Computed values

Compound & Space group & Case & Method & Magnetic-ion PDOS normalized to the total DOS at the poorer DMFT gap edge (0 when the gap is absent or determined by a wide band) [%] \\
\hline
hexagonal Ti₂Mn₃Ge & P6₃/mmc, hexagonal & double counting: fixed, bands: r2scan, kelvin: 600 & r2SCAN+DMFT at 600 K with a fixed double counting & 0.00 \\
tetragonal Nb₂VO₃ & P4mm, tetragonal & double counting: following, bands: r2scan, kelvin: 600 & r2SCAN+DMFT at 600 K & 0.00 \\